Relaxed structures from a DFT study of these cases:
- an O vacancy with added H near the interface of amorphous HfO2 on amorphous SiO2 (model 2)
- an O vacancy near the interface of amorphous HfO2 on amorphous SiO2 (model 2)

They can include metastable forms and reference structures, such as a clean host or a free molecule. Learned potentials proposed many of the starting structures, and made any amorphous part.

A periodic cell (HHf40O149Si35, net moment 1 μB), relaxed in r2SCAN:
225
Lattice="11 0 0 0 11 0 0 0 24.807" pbc="T T T"
Hf 7.74 1.761 0.319
O 4.988 9.34 0.427
O 2.45 9.885 0.438
O 7.278 7.996 0.518
Hf 1.417 0.728 0.67
O 0.749 7.695 0.674
O 8.748 3.316 1.014
Hf 6.619 4.481 1.078
O 5.335 6.167 1.168
Hf 8.618 9.272 1.326
O 4.511 3.844 1.392
Hf 10.546 4.207 1.454
Hf 4.514 1.866 1.599
O 0.302 2.217 1.621
Hf 3.371 5.56 1.629
O 8.245 0.244 1.728
Hf 5.426 8.032 1.873
O 6.509 2.319 1.96
O 3.384 7.766 1.968
O 1.563 4.5 2.137
Hf 1.546 8.7 2.157
O 0.671 10.667 2.226
O 9.966 8.565 2.496
O 2.749 1.268 2.561
O 7.386 5.197 2.655
O 6.885 9.234 2.808
O 5.116 0.315 2.867
O 10.257 5.492 2.963
Hf 7.06 0.343 3.368
Hf 0.664 1.397 3.529
O 1.163 7.248 3.569
O 3.26 5.665 3.664
O 5.431 7.182 3.934
Hf 1.261 5.168 4.007
Hf 10.112 7.308 4.012
O 2.273 9.654 4.168
Hf 3.63 0.196 4.289
O 0.013 3.212 4.36
Hf 7.15 5.537 4.527
O 8.232 7.263 4.643
O 7.537 1.789 4.674
O 10.182 0.781 4.757
O 7.861 10.171 4.935
O 1.983 1.319 5.034
O 5.464 4.418 5
O 4.452 1.903 5.062
Hf 6.494 8.592 5.114
O 10.678 8.881 5.317
O 4.966 10.063 5.271
O 8.065 4.069 5.418
Hf 4.256 6.029 5.403
O 10.965 5.984 5.474
Hf 9.424 2.621 5.64
O 2.418 4.529 5.634
Hf 6.174 2.699 5.943
Hf 1.638 8.99 5.97
O 6.277 6.638 6.145
Hf 9.441 10.399 6.131
Hf 2.895 2.733 6.215
O 3.036 7.516 6.198
O 2.759 10.42 6.919
O 6.055 0.935 7.056
O 8.912 1.15 7.093
O 9.962 3.865 7.22
O 6.132 8.905 7.152
O 4.519 3.148 7.269
Hf 0.04 5.628 7.382
O 0.278 10.166 7.504
Hf 4.809 10.323 7.534
O 4.381 5.724 7.642
O 8.822 9.115 7.633
Hf 7.449 7.443 7.712
O 0.987 7.596 7.731
O 1.773 2.195 7.77
O 7.136 3.29 7.775
O 9.428 6.643 8.054
O 1.808 5.084 8.216
Hf 2.967 6.904 8.306
Hf 1.687 0.239 8.707
Hf 7.263 1.269 8.716
Hf 10.437 8.637 8.696
Hf 5.335 4.181 8.794
O 3.895 8.673 8.815
Hf 8.709 4.266 8.945
O 7.045 5.559 8.869
O 3.577 0.61 9.127
O 5.982 10.679 9.178
Hf 1.463 3.44 9.447
O 10.689 4.664 9.461
O 7.112 8.094 9.551
O 5.854 2.403 9.733
O 8.827 2.458 9.748
O 0.531 1.608 9.859
O 3.445 3.504 9.964
O 1.708 9.633 10.092
O 10.228 9.99 10.217
O 8.043 0.087 10.266
O 2.874 6.777 10.378
O 10.798 7.487 10.393
O 5.15 5.358 10.476
Hf 3.502 8.731 10.837
Hf 6.545 9.637 10.801
Hf 9.764 0.923 10.875
Hf 4.452 1.379 10.864
O 8.704 5.325 10.871
Hf 6.802 6.489 10.917
O 1.389 4.545 11.234
Hf 10.666 5.724 11.25
O 5.327 7.978 11.299
O 4.594 10.37 11.299
Hf 3.416 5.031 11.511
O 7.956 8.018 11.835
Hf 0.314 9.096 11.753
O 2.738 1.651 11.915
O 6.062 1.311 12.134
O 0.451 0.249 12.201
O 8.779 1.355 12.573
O 4.639 3.871 12.706
O 2.203 9.031 12.669
O 6.398 5.891 12.836
O 0.435 7.093 12.757
O 7.298 10.164 12.847
Si 1.628 1.113 12.941
Si 7.308 0.865 13.007
Si 8.319 8.875 13.124
O 9.837 9.33 13.088
H 9.173 5.515 13.235
O 2.886 6.053 13.182
Si 5.872 4.525 13.476
O 7.324 3.682 13.601
O 0.547 4.882 13.7
O 0.911 2.31 13.783
Si 1.43 6.265 13.777
O 2.343 0.202 14.093
Si 8.609 4.487 14.107
Si 2.312 9.606 14.205
O 7.925 8.09 14.495
O 6.998 1.038 14.593
Si 0.317 3.548 14.574
O 9.694 3.468 14.677
O 3.657 8.956 14.785
O 5.568 4.637 15.11
O 1.033 9.234 15.17
O 1.468 6.755 15.337
O 8.062 5.542 15.44
Si 8.479 7.254 15.725
O 5.951 9.848 15.703
Si 6.129 0.443 15.788
O 10.052 7.417 15.846
O 4.631 1.081 15.951
O 0.904 3.858 16.031
Si 0.593 7.931 16.044
Si 4.658 8.933 16.026
Si 6.708 4.673 16.225
O 5.219 7.45 16.31
O 7.462 3.334 16.664
O 2.618 2.313 17.087
O 7.715 7.567 17.099
O 6.904 0.816 17.169
Si 4.081 1.739 17.339
Si 1.414 3.312 17.448
O 3.884 9.396 17.356
O 6.304 5.467 17.541
Si 6.212 7.074 17.527
O 0.76 8.192 17.634
Si 6.792 2.317 17.752
O 5.229 2.795 17.807
O 0.142 2.618 18.193
O 1.99 4.459 18.447
O 3.992 0.696 18.564
Si 3.588 10.158 18.747
O 5.707 7.609 18.911
Si 0.764 9.03 19.05
O 2.032 10.01 19.05
O 7.501 2.369 19.163
O 10.505 10.037 19.217
O 9.578 4.335 19.53
Si 10.577 3.044 19.66
O 4.434 9.581 19.982
Si 2.081 4.391 20.081
O 8.153 10.918 20.104
Si 5.228 8.233 20.319
Si 8.163 1.505 20.358
O 9.745 1.881 20.385
O 0.802 8.083 20.357
O 3.515 3.832 20.545
O 7.826 6.221 20.532
O 9.014 8.464 20.49
Si 9.453 10.001 20.453
O 0.881 3.397 20.56
O 1.854 5.825 20.735
Si 9.05 5.188 20.816
O 4.336 7.18 21.136
O 6.545 8.543 21.172
O 10.294 6.067 21.283
Si 0.718 6.798 21.343
Si 7.895 7.666 21.296
O 5.958 4.12 21.596
O 7.346 1.904 21.679
Si 4.387 3.916 21.906
O 10.035 10.393 21.901
O 8.561 4.184 21.984
Si 7.198 3.388 22.343
O 4.25 2.429 22.589
Si 4.33 6.826 22.732
O 3.927 5.228 22.761
O 0.955 7.089 22.899
O 8.257 7.511 22.861
O 3.912 10.707 23.189
O 5.813 6.926 23.332
O 3.507 8.058 23.434
Si 9.965 10.835 23.462
O 8.829 0.952 23.728
Si 4.259 1.221 23.655
O 0.392 0.473 23.86
O 6.883 3.219 23.915
Si 7.263 6.98 24.034
Si 3.712 9.449 24.271
Si 0.98 6.495 24.43
O 9.58 9.625 24.474
O 7.677 5.567 24.599
O 5.541 1.172 24.677
O 10.894 5.3 24.683
O 3.132 1.656 24.783
O 2.438 5.877 24.751

A periodic cell (HHf40O149Si35, charge +1), relaxed in r2SCAN:
225
Lattice="11 0 0 0 11 0 0 0 24.807" pbc="T T T"
O 3.123 1.672 0.01
Hf 7.715 1.768 0.304
O 4.959 9.392 0.437
O 7.248 8.049 0.481
O 2.425 9.89 0.452
Hf 1.405 0.729 0.667
O 0.748 7.658 0.702
O 8.714 3.336 1.04
Hf 6.656 4.52 1.075
O 5.333 6.169 1.15
Hf 8.632 9.276 1.278
O 4.557 3.838 1.436
Hf 10.532 4.198 1.467
Hf 4.519 1.859 1.617
O 0.288 2.213 1.633
Hf 3.378 5.54 1.625
O 8.237 0.22 1.711
Hf 5.404 8.043 1.824
O 6.529 2.241 2.015
O 3.374 7.75 1.958
Hf 1.549 8.694 2.147
O 1.557 4.49 2.156
O 0.655 10.66 2.233
O 9.9 8.523 2.505
O 2.743 1.26 2.588
O 7.399 5.262 2.674
O 6.821 9.227 2.845
O 5.1 0.303 2.891
O 10.252 5.49 2.988
Hf 7.059 0.382 3.339
Hf 0.669 1.392 3.525
O 1.155 7.258 3.613
O 3.259 5.66 3.669
O 5.42 7.189 3.918
Hf 1.259 5.167 4.015
Hf 10.104 7.298 4.024
O 2.292 9.639 4.146
Hf 3.611 0.197 4.297
O 0.004 3.198 4.376
Hf 7.18 5.526 4.557
O 7.557 1.781 4.7
O 10.194 0.764 4.765
O 8.239 7.299 4.828
O 7.875 10.152 4.912
O 1.982 1.322 5.048
O 5.502 4.418 5.003
Hf 6.46 8.607 5.001
O 4.464 1.886 5.08
O 10.707 8.877 5.279
O 4.963 9.995 5.25
O 8.107 4.073 5.433
Hf 4.252 5.999 5.403
O 10.957 5.959 5.494
Hf 9.438 2.592 5.65
O 2.424 4.528 5.649
Hf 1.661 8.94 5.925
Hf 6.184 2.677 5.966
Hf 9.462 10.371 6.1
Hf 2.912 2.727 6.226
O 6.26 6.646 6.153
O 3.063 7.482 6.207
O 2.802 10.379 6.858
O 6.053 0.902 7.048
O 6.332 8.912 7.039
O 8.926 1.079 7.121
O 9.998 3.79 7.245
O 4.543 3.14 7.276
Hf 0.073 5.546 7.384
O 8.885 8.951 7.516
O 0.318 10.1 7.473
Hf 4.863 10.246 7.504
O 4.402 5.689 7.661
Hf 7.471 7.345 7.738
O 1.003 7.522 7.726
O 1.833 2.16 7.789
O 7.175 3.241 7.779
O 9.426 6.513 8.07
O 1.838 5.016 8.244
Hf 2.987 6.852 8.328
Hf 1.728 0.182 8.635
Hf 7.296 1.222 8.707
Hf 10.475 8.557 8.662
Hf 5.341 4.152 8.83
O 3.947 8.623 8.787
O 7.06 5.512 8.86
O 3.644 0.534 9.028
Hf 8.742 4.235 8.958
O 6.072 10.582 9.112
Hf 1.504 3.396 9.488
O 10.72 4.598 9.496
O 7.134 8.04 9.509
O 5.883 2.345 9.721
O 0.513 1.532 9.77
O 8.844 2.414 9.768
O 3.502 3.477 9.981
O 1.734 9.615 10.067
O 10.256 9.971 10.137
O 8.042 0.081 10.347
O 2.898 6.742 10.397
O 10.822 7.45 10.383
O 5.176 5.326 10.511
Hf 9.848 0.855 10.797
Hf 4.428 1.341 10.771
Hf 3.513 8.696 10.836
Hf 6.559 9.576 10.778
O 8.734 5.337 10.873
Hf 6.834 6.448 10.953
O 4.613 10.333 11.215
O 1.427 4.486 11.267
Hf 10.691 5.663 11.291
O 5.341 7.942 11.287
Hf 3.445 5.001 11.608
Hf 0.315 9.055 11.728
O 2.693 1.64 11.755
O 7.963 8.052 11.794
H 9.804 3.357 12.042
O 5.941 1.265 12.141
O 0.39 0.352 12.198
O 2.195 9.047 12.64
O 8.641 1.332 12.67
O 4.712 3.961 12.795
O 6.53 5.897 12.831
O 0.364 7.136 12.751
Si 1.64 1.181 12.882
O 7.227 10.115 12.854
O 7.401 3.509 13.041
O 9.806 9.427 12.982
Si 7.097 0.743 13.051
Si 8.859 2.92 13.112
Si 8.323 8.859 13.127
O 2.719 5.976 13.236
Si 6.106 4.476 13.425
O 1.081 2.468 13.698
O 0.258 4.95 13.697
Si 1.272 6.273 13.829
O 2.374 0.253 13.991
Si 2.355 9.66 14.173
O 9.665 3.075 14.494
Si 0.231 3.539 14.53
O 7.97 8.14 14.503
O 6.94 1.055 14.609
O 3.723 9.042 14.719
O 6.093 4.462 15.042
O 1.118 9.316 15.177
O 1.295 6.796 15.363
O 8.349 5.774 15.663
Si 8.498 7.395 15.84
O 5.957 9.896 15.767
Si 6.111 0.487 15.87
O 4.62 1.128 15.968
O 0.756 3.866 16.002
O 10.013 7.865 16.022
Si 4.642 8.988 16.035
Si 0.599 8.077 16.109
Si 7.163 4.78 16.206
O 5.129 7.485 16.307
O 7.729 3.405 16.83
O 2.644 2.463 17.014
O 7.602 7.81 17.127
O 6.935 0.918 17.186
Si 4.094 1.864 17.328
O 3.815 9.516 17.312
Si 1.371 3.36 17.412
O 6.401 5.508 17.43
Si 6.177 7.091 17.486
O 0.925 8.282 17.681
Si 6.846 2.431 17.777
O 5.277 2.892 17.753
O 0.155 2.601 18.187
O 1.917 4.514 18.425
O 3.952 0.821 18.553
Si 3.605 10.266 18.732
O 5.578 7.507 18.89
Si 0.83 9.09 19.107
O 2.084 10.086 19.176
O 10.543 10.07 19.236
O 7.419 2.388 19.258
O 9.589 4.329 19.528
Si 10.581 3.033 19.651
O 4.548 9.674 19.89
Si 2.059 4.413 20.055
O 8.152 10.925 20.124
Si 5.213 8.261 20.255
Si 8.148 1.511 20.388
O 9.735 1.884 20.384
O 0.822 8.122 20.403
Si 9.462 10.014 20.441
O 3.506 3.861 20.512
O 7.835 6.219 20.5
O 9.035 8.473 20.468
O 0.884 3.396 20.55
O 1.844 5.835 20.737
Si 9.056 5.191 20.799
O 4.262 7.312 21.141
O 6.547 8.527 21.099
Si 7.9 7.671 21.241
O 10.289 6.085 21.278
Si 0.715 6.811 21.346
O 5.946 4.12 21.605
O 7.373 1.902 21.748
Si 4.365 3.952 21.88
O 10.033 10.395 21.905
O 8.552 4.21 21.987
Si 7.196 3.407 22.347
O 4.205 2.479 22.606
O 3.915 5.281 22.718
Si 4.304 6.881 22.704
O 8.239 7.537 22.824
O 0.947 7.072 22.917
O 3.881 10.745 23.203
O 5.787 6.967 23.315
O 3.477 8.073 23.477
Si 9.985 10.827 23.456
Si 4.233 1.264 23.656
O 8.834 0.917 23.781
O 0.401 0.495 23.851
O 6.889 3.26 23.936
Si 7.244 7.023 23.991
Si 3.687 9.479 24.269
Si 0.976 6.469 24.434
O 9.652 9.6 24.475
O 7.67 5.628 24.605
O 5.53 1.212 24.674
O 10.884 5.28 24.701
O 2.431 5.838 24.762

A periodic cell (HHf40O149Si35, charge -1), relaxed in r2SCAN:
225
Lattice="11 0 0 0 11 0 0 0 24.807" pbc="T T T"
O 3.092 1.669 0.03
Hf 7.702 1.766 0.356
O 7.243 8.005 0.502
O 4.951 9.365 0.46
O 2.418 9.885 0.476
Hf 1.379 0.715 0.697
O 0.731 7.68 0.686
O 8.717 3.323 1.048
Hf 6.591 4.495 1.097
O 5.28 6.151 1.139
Hf 8.588 9.255 1.334
O 4.476 3.843 1.437
Hf 10.523 4.195 1.484
Hf 4.49 1.866 1.649
O 0.275 2.201 1.643
Hf 3.317 5.54 1.658
O 8.182 0.218 1.764
Hf 5.379 8.001 1.852
O 6.481 2.36 1.979
O 3.348 7.729 1.974
O 1.524 4.484 2.167
Hf 1.517 8.682 2.177
O 0.619 10.641 2.24
O 9.886 8.483 2.509
O 2.721 1.231 2.617
O 7.353 5.293 2.651
O 6.824 9.183 2.844
O 5.104 0.341 2.924
O 10.214 5.455 3.012
Hf 7.045 0.302 3.435
Hf 0.654 1.375 3.555
O 1.142 7.206 3.574
O 3.233 5.592 3.713
O 5.379 7.186 3.917
Hf 1.228 5.125 4.065
Hf 10.103 7.263 4.057
O 2.281 9.616 4.131
Hf 3.594 0.181 4.353
O 10.995 3.179 4.368
Hf 7.173 5.494 4.554
O 7.527 1.751 4.71
O 10.184 0.736 4.774
O 8.226 7.271 4.795
O 7.907 10.09 4.929
O 5.496 4.403 4.988
Hf 6.469 8.553 5.02
O 1.945 1.322 5.081
O 4.414 1.884 5.106
O 10.724 8.863 5.228
O 5.033 10.001 5.203
O 8.136 4.053 5.381
Hf 4.247 5.986 5.443
O 10.969 5.959 5.526
Hf 9.428 2.558 5.67
O 2.338 4.522 5.736
Hf 1.655 8.914 5.935
Hf 6.149 2.661 5.977
O 6.261 6.633 6.134
Hf 9.499 10.319 6.148
O 3.053 7.47 6.186
Hf 2.865 2.72 6.298
O 2.865 10.402 6.739
O 6.048 0.892 7.037
O 6.356 8.886 7.038
O 8.918 1.036 7.109
O 10.033 3.737 7.215
O 4.532 3.148 7.268
Hf 0.134 5.452 7.447
O 0.359 10.043 7.413
O 8.956 8.879 7.523
Hf 4.897 10.23 7.511
O 4.366 5.679 7.627
O 7.159 3.251 7.729
O 1.006 7.48 7.722
Hf 7.495 7.327 7.775
O 1.887 2.176 7.894
O 9.414 6.388 8.049
O 1.835 5.002 8.412
Hf 2.937 6.804 8.36
Hf 1.774 0.108 8.561
Hf 7.32 1.232 8.704
O 3.921 8.639 8.722
Hf 5.3 4.159 8.835
O 6.973 5.539 8.772
Hf 10.508 8.498 8.771
Hf 8.707 4.287 8.914
O 3.683 0.49 9.03
O 6.111 10.552 9.097
O 0.453 1.26 9.537
O 10.688 4.503 9.55
O 7.223 8.078 9.535
O 5.863 2.34 9.67
O 8.816 2.444 9.671
Hf 1.394 3.198 9.78
O 3.524 3.461 10.033
O 1.656 9.514 9.959
O 10.171 9.876 10.208
O 8.049 0.15 10.339
O 2.942 6.801 10.402
O 10.735 7.341 10.432
O 5.181 5.355 10.5
O 8.615 5.405 10.714
Hf 9.891 0.94 10.784
Hf 4.409 1.419 10.762
Hf 3.506 8.766 10.767
Hf 6.582 9.653 10.825
Hf 6.817 6.497 10.948
H 10.955 2.669 11.249
O 5.324 8.011 11.217
O 4.602 10.401 11.243
O 1.483 4.598 11.307
Hf 10.567 5.406 11.457
O 2.494 1.734 11.571
Hf 3.451 5.079 11.611
Hf 0.24 8.945 11.735
O 7.862 8.145 11.882
O 5.945 1.361 12.098
O 0.382 0.248 12.174
O 8.716 1.635 12.529
O 2.175 8.973 12.585
Si 1.578 1.165 12.801
O 4.672 4.008 12.829
O 6.516 5.926 12.824
O 0.308 7.021 12.777
O 7.366 10.338 12.826
Si 8.954 3.364 12.949
Si 7.216 1.02 12.972
O 9.844 9.341 13.09
O 7.323 3.494 13.153
O 2.797 6.098 13.248
Si 8.299 8.982 13.175
Si 6.077 4.514 13.444
O 2.498 0.233 13.779
O 1.09 2.336 13.807
O 0.472 4.867 13.771
Si 1.327 6.269 13.832
Si 2.389 9.659 14.071
O 9.66 3.134 14.453
O 6.972 1.17 14.558
Si 0.233 3.467 14.561
O 7.886 8.293 14.563
O 3.741 9.052 14.68
O 6.035 4.588 15.073
O 1.165 9.383 15.128
O 1.305 6.849 15.359
O 8.328 5.882 15.649
O 5.953 9.984 15.714
Si 6.143 0.575 15.786
Si 8.488 7.502 15.837
O 4.647 1.21 15.944
O 10.015 7.962 15.978
Si 4.666 9.045 15.989
O 0.714 3.777 16.067
Si 0.609 8.149 16.052
Si 7.158 4.864 16.189
O 5.185 7.558 16.296
O 7.737 3.488 16.812
O 6.965 0.976 17.122
O 2.671 2.466 17.073
O 7.635 7.887 17.173
Si 4.139 1.89 17.333
O 3.836 9.545 17.285
Si 1.366 3.318 17.455
O 6.433 5.576 17.452
Si 6.206 7.157 17.492
O 0.915 8.35 17.64
Si 6.888 2.475 17.74
O 5.312 2.92 17.78
O 0.191 2.529 18.271
O 4.011 0.825 18.546
O 1.887 4.492 18.467
Si 3.628 10.277 18.711
O 5.569 7.532 18.894
Si 0.842 9.109 19.088
O 7.488 2.387 19.214
O 2.102 10.102 19.16
O 10.556 10.083 19.272
O 9.608 4.301 19.551
Si 10.597 3.004 19.707
O 4.546 9.683 19.893
Si 2.054 4.401 20.091
O 8.158 10.917 20.119
Si 5.209 8.272 20.264
Si 8.153 1.505 20.377
O 9.742 1.867 20.446
O 0.838 8.11 20.369
O 3.504 3.852 20.541
O 7.839 6.207 20.504
O 9.038 8.464 20.483
Si 9.462 10.007 20.464
O 0.886 3.392 20.619
Si 9.059 5.176 20.807
O 1.849 5.832 20.761
O 6.552 8.522 21.103
O 4.255 7.326 21.151
O 10.289 6.084 21.267
Si 0.713 6.817 21.342
Si 7.9 7.657 21.253
O 5.942 4.117 21.625
O 7.346 1.897 21.715
Si 4.363 3.948 21.91
O 10.004 10.376 21.939
O 8.548 4.195 21.992
Si 7.192 3.387 22.357
O 4.197 2.478 22.639
O 3.914 5.287 22.731
Si 4.293 6.891 22.718
O 8.231 7.509 22.835
O 0.925 7.081 22.913
O 3.869 10.74 23.227
O 5.776 6.996 23.313
O 3.457 8.075 23.485
Si 9.94 10.821 23.491
Si 4.213 1.258 23.693
O 8.797 0.924 23.788
O 0.366 0.471 23.881
O 6.877 3.213 23.934
Si 7.229 6.996 24.005
Si 3.676 9.472 24.3
Si 0.95 6.479 24.439
O 9.581 9.604 24.508
O 7.61 5.575 24.579
O 5.5 1.194 24.713
O 10.851 5.296 24.712
O 2.397 5.835 24.766

A periodic cell (HHf40O149Si35, net moment 1 μB), relaxed in r2SCAN:
225
Lattice="11 0 0 0 11 0 0 0 24.807" pbc="T T T"
O 3.114 1.675 0.011
Hf 7.713 1.771 0.321
O 4.957 9.383 0.441
O 7.247 8.032 0.488
O 2.424 9.893 0.455
Hf 1.398 0.73 0.68
O 0.738 7.674 0.699
O 8.711 3.338 1.045
Hf 6.632 4.51 1.093
O 5.314 6.166 1.146
Hf 8.606 9.274 1.304
O 4.528 3.842 1.438
Hf 10.525 4.205 1.478
Hf 4.509 1.863 1.625
O 0.279 2.214 1.635
Hf 3.357 5.546 1.633
O 8.223 0.231 1.73
Hf 5.396 8.032 1.835
O 6.513 2.284 2.004
O 3.365 7.751 1.958
O 1.542 4.494 2.157
Hf 1.539 8.696 2.16
O 0.641 10.657 2.234
O 9.888 8.52 2.51
O 2.735 1.25 2.586
O 7.373 5.278 2.675
O 6.824 9.225 2.839
O 5.102 0.319 2.902
O 10.232 5.487 2.997
Hf 7.056 0.372 3.37
Hf 0.651 1.39 3.535
O 1.141 7.245 3.586
O 3.246 5.656 3.674
O 5.401 7.206 3.912
Hf 1.246 5.165 4.026
Hf 10.099 7.302 4.04
O 2.276 9.637 4.151
Hf 3.599 0.194 4.309
O 10.998 3.2 4.37
Hf 7.167 5.533 4.566
O 7.539 1.789 4.702
O 10.18 0.764 4.769
O 8.229 7.304 4.82
O 7.875 10.149 4.921
O 1.964 1.323 5.046
O 5.492 4.429 5.01
Hf 6.45 8.608 5.014
O 4.441 1.891 5.08
O 4.963 10 5.241
O 10.706 8.888 5.269
O 8.116 4.085 5.415
Hf 4.236 6.009 5.418
O 10.962 5.976 5.503
Hf 9.429 2.596 5.659
O 2.406 4.532 5.657
Hf 6.16 2.677 5.973
Hf 1.647 8.961 5.953
O 6.241 6.675 6.144
Hf 9.464 10.366 6.132
Hf 2.887 2.729 6.236
O 3.034 7.492 6.197
O 2.805 10.409 6.837
O 6.041 0.908 7.049
O 6.334 8.935 7.044
O 8.914 1.085 7.112
O 10.007 3.794 7.23
O 4.521 3.143 7.27
Hf 0.061 5.55 7.402
O 8.908 8.944 7.537
O 0.312 10.111 7.473
Hf 4.854 10.259 7.525
O 4.364 5.693 7.633
O 0.985 7.533 7.746
O 1.813 2.173 7.793
O 7.15 3.261 7.756
Hf 7.46 7.366 7.761
O 9.393 6.48 8.066
O 1.815 5.023 8.264
Hf 2.96 6.859 8.334
Hf 1.705 0.191 8.647
Hf 7.291 1.242 8.72
Hf 10.473 8.561 8.743
Hf 5.315 4.167 8.821
O 6.997 5.549 8.797
O 3.936 8.631 8.765
Hf 8.709 4.281 8.934
O 3.625 0.536 9.033
O 6.053 10.603 9.133
Hf 1.476 3.4 9.523
O 10.691 4.575 9.53
O 7.152 8.085 9.527
O 5.866 2.367 9.706
O 8.816 2.438 9.715
O 0.519 1.522 9.764
O 3.494 3.493 9.97
O 1.695 9.574 10.027
O 10.236 9.977 10.184
O 8.039 0.115 10.346
O 2.899 6.754 10.384
O 10.727 7.421 10.441
O 5.166 5.35 10.495
Hf 9.838 0.935 10.838
Hf 4.417 1.365 10.774
O 8.647 5.365 10.764
Hf 3.493 8.711 10.824
Hf 6.549 9.625 10.82
Hf 6.816 6.479 10.944
O 4.577 10.354 11.228
O 1.436 4.499 11.285
O 5.321 7.976 11.27
Hf 10.613 5.556 11.399
Hf 3.448 5.02 11.606
O 2.671 1.667 11.74
H 10.145 2.927 11.805
O 7.908 8.096 11.835
Hf 0.274 9.028 11.75
O 5.942 1.267 12.112
O 0.415 0.315 12.213
O 8.655 1.442 12.62
O 2.185 9.008 12.622
O 4.722 3.958 12.766
O 6.519 5.913 12.817
O 0.359 7.089 12.779
Si 1.653 1.16 12.885
Si 8.982 3.134 12.903
O 7.405 3.498 12.913
O 7.271 10.203 12.873
Si 7.147 0.858 13.03
O 9.812 9.394 13.044
O 2.788 6.045 13.225
Si 8.302 8.903 13.16
Si 6.142 4.456 13.363
O 0.422 4.905 13.744
O 1.152 2.403 13.794
Si 1.334 6.274 13.834
O 2.453 0.219 13.943
Si 2.377 9.634 14.142
O 9.698 3.099 14.377
Si 0.259 3.499 14.545
O 7.938 8.177 14.536
O 6.926 1.135 14.59
O 3.736 9 14.696
O 6.156 4.412 14.986
O 1.141 9.327 15.164
O 1.342 6.809 15.371
O 8.372 5.784 15.646
O 5.957 9.928 15.723
Si 6.115 0.52 15.832
Si 8.512 7.403 15.835
O 4.622 1.151 15.969
O 10.031 7.87 16
Si 4.663 8.997 16.004
O 0.694 3.802 16.06
Si 0.618 8.085 16.091
Si 7.196 4.766 16.161
O 5.165 7.504 16.295
O 7.763 3.409 16.832
O 2.666 2.481 17.049
O 7.631 7.793 17.148
O 6.945 0.919 17.16
Si 4.116 1.87 17.34
O 3.828 9.523 17.282
Si 1.36 3.328 17.446
O 6.402 5.492 17.371
Si 6.198 7.074 17.47
O 0.925 8.293 17.671
Si 6.878 2.427 17.764
O 5.308 2.887 17.772
O 0.188 2.529 18.254
O 1.88 4.5 18.458
O 3.968 0.813 18.555
Si 3.627 10.254 18.711
O 5.584 7.448 18.884
Si 0.845 9.083 19.103
O 7.465 2.363 19.241
O 2.111 10.064 19.177
O 10.563 10.068 19.26
O 9.615 4.293 19.547
Si 10.601 2.994 19.699
O 4.582 9.649 19.853
Si 2.055 4.399 20.082
O 8.164 10.903 20.134
Si 5.226 8.231 20.235
Si 8.156 1.491 20.396
O 9.744 1.859 20.44
O 0.833 8.102 20.392
O 3.512 3.856 20.52
O 7.854 6.195 20.496
O 9.055 8.454 20.477
Si 9.475 9.997 20.458
O 0.895 3.377 20.605
Si 9.07 5.164 20.807
O 1.851 5.822 20.768
O 4.263 7.311 21.138
O 6.562 8.497 21.077
Si 7.914 7.646 21.24
O 10.296 6.067 21.285
Si 0.717 6.805 21.353
O 5.952 4.118 21.607
O 7.354 1.889 21.737
Si 4.371 3.951 21.889
O 10.031 10.373 21.927
O 8.556 4.188 21.993
Si 7.194 3.391 22.35
O 4.21 2.478 22.615
O 3.922 5.282 22.724
Si 4.303 6.885 22.705
O 8.239 7.514 22.825
O 0.933 7.084 22.922
O 3.88 10.745 23.207
O 5.785 6.983 23.312
O 3.471 8.076 23.472
Si 9.97 10.824 23.474
Si 4.23 1.262 23.667
O 8.824 0.924 23.78
O 0.389 0.488 23.865
O 6.883 3.241 23.934
Si 7.239 7.011 23.997
Si 3.683 9.478 24.276
Si 0.962 6.48 24.44
O 9.62 9.606 24.494
O 7.643 5.605 24.6
O 5.521 1.205 24.687
O 10.867 5.293 24.709
O 2.415 5.844 24.761
